Calculated properties

compound, system, theory, remark, result
Ga in place of one Ta atom 3.3 Å below the N-terminated ε-TaN(10-11) surface, -, rev-vdW-DF2, -, height of Ga relative to the top atomic plane of the clean surface -3.05 Å; Ga offset from the lattice site 0.34 Å; shortest Ga–N distance 1.99 Å; shortest Ga–Ta distance 2.65 Å; Bader charge on Ga 0.99 e; maximum atomic displacement d_max in the host 0.14 Å
hydrogen-passivated Si0.5Ge0.5(100)-2×1 surface with a single H bonded to every dimer atom, "etch step (*Si)Ge(OH)3 + H2O(g) → *SiH + Ge(OH)4(g) (H2O breaking the last Ge-Si back bond; once the site has reacted with 2 H2O), at the Ge that starts bonded to O at 1.78, O at 1.79, O at 1.80 and Si at 2.39 Å, whose 2.39 Å bond breaks, 1.22 nm² cell", HSE06-D3(BJ)//r2SCAN+rVV10 with a CCSD(T) cluster correction, not checked against measurements; one random arrangement of the alloy, pre-reaction adsorption energy (negative = favorable) -0.41 eV